SmCu2Ga2 (P4/nmm) | r2SCAN | formation energy -0.50 eV/atom
YInSe3 (R3m) | r²SCAN+rVV10 | barrier to sliding 2.77 meV/Å² | barrier to sliding, at the harder gap if there are two 2.77 meV/Å²
K2Zn3SiP4 (Ibam), (001) surface | r2SCAN | ionization potential 2.05 eV
Co3Y (Cmcm, #63) | r2SCAN | calculated band gap 0.00 eV
Y3As2S (Immm, #71) | r2SCAN | magnetic moment 0.00 μB/atom
ScBi7Ag8K8Cl40 (P-1, #2), (1 1 2)-oriented surface | r2SCAN | ionization potential 6.34 eV
Mg16B144PN15 (R3m, #160) | HSE06 | calculated band gap 2.34 eV
InAsO3 (R3m, #160), (21-31)-oriented surface | r2SCAN | surface energy 0.87 J/m2